Calculated properties

Nb3Rh7 (C2/m), (100) surface, 20.6 Å film | DFT-r2SCAN | surface energy 2.46 J/m²
(010)-oriented Hg2Zn3S4Se surface (No. 8), 3.9 Å thick layer | DFT-HSE06 | surface energy 0.23 J/m²